First-principles data

r2SCAN+rVV10 run on H₂S on the bare ruthenium (0001) surface, coverage 0.99 × 10¹⁴ cm⁻², molecular state (remark: this method missed its lab check; at best metastable, as a reacted form is lower in r2SCAN+rVV10) finished: adsorption energy (negative if bound) = -1.33 eV
vdW-DF2 run on AsH3 adsorbed on bare Ir(111), coverage 0.98 per nm², intact (remark: the same calculation in r2SCAN+rVV10 missed its lab check; at best metastable, as a reacted form is lower in r2SCAN+rVV10) finished: adsorption energy (negative if bound) = -0.85 eV
rev-vdW-DF2 run on N₂H₄ on the bare rhodium (111) surface, coverage 1.01 × 10¹⁴ cm⁻², molecular state (remark: the same calculation in r2SCAN+rVV10 missed its lab check) finished: adsorption energy (negative if bound) = -1.58 eV
r2SCAN+rVV10 run on acetic acid adsorbed on fluorinated rutile SnO2(110), with 4.7 terminal F and 4.7 bridging F per nm², coverage 0.78 × 10¹⁴ cm⁻², molecular state (remark: not checked against measurements; depends on the slab's thickness) finished: adsorption energy (negative if bound) = -0.97 eV
rev-vdW-DF2 run on SiH₃Cl adsorbate on the Ni/Si-terminated NiSi(111) slab with a pre-existing Si adlayer of 2.6 atoms nm⁻², in-plane cell area 1.16 nm² (remark: this method missed its lab check on clean surfaces) finished: adsorption energy (negative if bound) = -0.33 eV, change in adsorption energy from the clean surface (positive if weaker) = 0.02 eV
RPBE-D3//r2SCAN+rVV10 run on acetone adsorbed on amorphous SiO2 with 2.1 OSiMe3 and 2.1 OH per nm², coverage 0.69 × 10¹⁴ cm⁻², molecular state (remark: not checked against measurements; distant slab atoms move, so it may depend on the cell's size; one small patch, and a learned potential made the glass; the surface is metastable, as it has a lower form; at best metastable, as a reacted form is lower in r2SCAN+rVV10) finished: adsorption energy (negative if bound) = -0.60 eV
ωB97M-V//r2SCAN+rVV10 run on O2 adsorbed on bare bixbyite Y2O3(111), coverage 0.52 per nm², intact (remark: not checked against measurements) finished: adsorption energy (negative if bound) = -0.12 eV
optB88-vdW//rev-vdW-DF2 run on MoCl₅(ads) on Mo₃Si(110) with Si termination (remark: the same calculation in rev-vdW-DF2 missed its lab check) finished: adsorption energy (negative if bound) = -3.64 eV, formation energy (against Mo(s), HCl(g) and H2(g)) = -4.66 eV